Computed values

Task: estimate the HSE06 hybrid DFT result for interstitial P in GaP (charge 0, spin 1/2, about Cs symmetry, nucleus: Ga with 4 P at 2.33 to 2.41 Å, 2.78 Å from the atom with the most spin, mean of 2 alike).
Answer: net spin on the atom (in its Voronoi cell) 0.016 electrons, net p spin on the atom (in its PAW sphere) -0.007 electrons and net d spin on the atom (in its PAW sphere) 0.018 electrons

Q: What does RPBE//rev-vdW-DF2 give for Ta(HBr)(NH)Br3* decomposition to Ta(NH)Br3* and HBr* over the N-terminated (10-11) facet of epsilon-TaN (remark: the top lies below the separated reactants or products)?
A: The activation barrier from the adsorbed reactant is -0.28 eV.